When GaPt₂Ti (I4/mmm) is calculated with r2SCAN, the magnetic moment at the Pt site is 0.13 μB, the magnetic moment at the Ti site is 0.47 μB and the magnetic moment at the Ga site is 0.04 μB. We ran r2SCAN on Cu₂Ni₅Rh (Immm) and found that its magnetic moment at the Rh site is 0.67 μB.